Crystal; System; Functional; Remark; Change in adsorption energy from the clean surface (positive if weaker) [eV]
AlH(CH3) adsorbed on Al-terminated RuAl(100) precovered with 2.5 acac per nm²; 1.61 nm² cell, acac: acetylacetonate; optB88-vdW//rev-vdW-DF2; "the same calculation in rev-vdW-DF2 missed its lab check on clean surfaces; the clean surface's cell may differ in width"; -0.98
atomic H adsorbed on Mo(110) precovered with 1.1 PhMe per nm²; surface cell area 1.75 nm²; RPBE//rev-vdW-DF2; "the same calculation in rev-vdW-DF2 missed its lab check on clean surfaces; the clean surface's cell may differ in width"; 0.00
HI on Ru(0001) with 1.3 DMBD nm⁻² preadsorbed; 1.59 nm² cell, dmbd: 2,3-dimethylbutadiene; rev-vdW-DF2; "this method missed its lab check on clean surfaces; an adsorbed state may be short-lived; the clean surface's cell may differ in width"; 0.05
Al(N(CH3)2)3 adsorbed on Al/Sc-terminated Al3Sc(111) precovered with 5.4 I per nm²; 2.03 nm² cell; rev-vdW-DF2; "this method missed its lab check on clean surfaces; the surface itself rearranges; it binds differently on the clean surface"; 1.18
AlH3(N(CH3)3) on Rh(111) with 11.9 Al nm⁻² preadsorbed; surface cell area 1.01 nm²; RPBE//rev-vdW-DF2; "the same calculation in rev-vdW-DF2 missed its lab check on clean surfaces; it may split as it lands; the search may have missed a lower arrangement of the layer"; 1.94
OH on Ir(211) in the presence of preadsorbed EtCp (1.6 ligands/nm²); surface cell area 1.82 nm²; rev-vdW-DF2; "this method missed its lab check on clean surfaces; the clean surface's cell may differ in width"; 0.07
SiHCl3 adsorbate on the Si termination of NbSi2(10-12) with an existing N(CH3)2 adlayer (3.9 N(CH3)2 nm⁻²); surface cell area 1.53 nm²; RPBE//rev-vdW-DF2; "the same calculation in rev-vdW-DF2 missed its lab check on clean surfaces; an adsorbed state may be short-lived"; 0.04
SiH3Cl adsorbate on a NiSi(111) slab with Ni/Si termination and 1.9 preadsorbed C5H5 per nm²; surface cell area 1.54 nm²; rev-vdW-DF2; "this method missed its lab check on clean surfaces; an adsorbed state may be short-lived; the clean surface's cell may differ in width; it binds differently on the clean surface"; -0.17
adsorbed Co(CO)3(NO) on Si-terminated CoSi2(111) carrying 5.4 pre-adsorbed Co per nm²; surface cell area 1.12 nm²; r2SCAN+rVV10//rev-vdW-DF2; "the same calculation in rev-vdW-DF2 missed its lab check on clean surfaces; may include the slab's own magnetism; an adsorbed state may be short-lived; it may split as it lands; it binds differently on the clean surface"; -2.49
SiCl4 on Co/Si-terminated CoSi(100) with 13.7 preadsorbed Si atoms per nm²; surface cell area 1.17 nm²; optB88-vdW//rev-vdW-DF2; "the same calculation in rev-vdW-DF2 missed its lab check on clean surfaces; it binds differently on the clean surface"; 0.16
SiH2CH3 on C6H6-covered C54 TiSi2(111) (Si-terminated, initially 1.7 C6H6/nm²); surface cell area 1.82 nm²; optB88-vdW//rev-vdW-DF2; "the same calculation in rev-vdW-DF2 missed its lab check on clean surfaces; the clean surface's cell may differ in width"; -0.06
AlH3(N(CH3)3) adsorbed on Al/Ir-terminated IrAl(110) precovered with 2.9 CH2CHCH2 per nm²; 1.02 nm² cell; optB88-vdW//rev-vdW-DF2; "the same calculation in rev-vdW-DF2 missed its lab check on clean surfaces; a bond is so stretched that an adsorbate may be little more than its pieces; it may split as it lands"; 0.70